Simulation summary

When Si: silicon with 1 O and 3 H added, in charge state −1, structure b7bb46 is calculated with PBEsol, the E − E_start is -1.57 eV.